* rhombohedral KHoO₂ (R3̄m, No. 166): DFT (r2SCAN) formation energy -3.06 eV/atom
* tetragonal Pd₄Pt₅Al₄ (I4/m, No. 87): DFT (r2SCAN) formation energy -0.81 eV/atom